Calculated properties

At the HSE06 (relaxed in HSE06) + transition-state theory with r2SCAN prefactors level, H at an interstitial site in amorphous In-Sn-Zn oxide (In:Sn:Zn = 1:1:1 at. ratio) (mean over samples) (remark: a learned potential made the glass; the activation energy is too high, to judge by measurements on In-Ga-Zn oxides) shows a base-10 logarithm of the defect diffusivity in cm²/s at 100 °C in the +1 charge state of -19.3, a base-10 logarithm of the defect diffusivity in cm²/s at 200 °C in the +1 charge state of -15.6, a base-10 logarithm of the defect diffusivity in cm²/s at 300 °C in the +1 charge state of -13.2 and a base-10 logarithm of the defect diffusivity in cm²/s at 400 °C in the +1 charge state of -11.5.
According to HSE06 (relaxed in HSE06) + transition-state theory with r2SCAN prefactors, interstitial H in amorphous Ga2O3 (180-atom sample no. 4) (remark: a learned potential made the glass; the activation energy is too high, to judge by measurements) has a base-10 logarithm of the defect diffusivity in cm²/s at 100 °C in the +1 charge state of -16.7 and a base-10 logarithm of the defect diffusivity in cm²/s at 200 °C in the +1 charge state of -13.6.
According to HISS + transition-state theory with r2SCAN prefactors, H at an interstitial site in amorphous In-Ga-Mg oxide (In:Ga:Mg = 1:1:1 at. ratio) (154-atom sample no. 1) (remark: a learned potential made the glass; the activation energy is too high, to judge by measurements on In-Ga-Zn oxides; corrected for the glass's own relaxation) has a base-10 logarithm of the defect diffusivity in cm²/s at 100 °C in the +1 charge state of -22.3, a base-10 logarithm of the defect diffusivity in cm²/s at 200 °C in the +1 charge state of -17.6, a base-10 logarithm of the defect diffusivity in cm²/s at 300 °C in the +1 charge state of -14.6 and a base-10 logarithm of the defect diffusivity in cm²/s at 400 °C in the +1 charge state of -12.5.
At the HSE06 + transition-state theory with r2SCAN prefactors level, H at an interstitial site in amorphous In-Ga-Zn oxide (In:Ga:Zn = 1:2:1 at. ratio) (171-atom sample no. 8) (remark: a learned potential made the glass; the activation energy is too high, to judge by measurements) shows a log10 D (cm²/s) at 100 °C, E$_F$ at the CBM, with trapping in charge state -1 of -20.7, a log10 D (cm²/s) at 200 °C, E$_F$ at the CBM, with trapping in charge state -1 of -16.5, a log10 D (cm²/s) at 300 °C, E$_F$ at the CBM, with trapping in charge state -1 of -13.9 and a log10 D (cm²/s) at 400 °C, E$_F$ at the CBM, with trapping in charge state -1 of -12.0.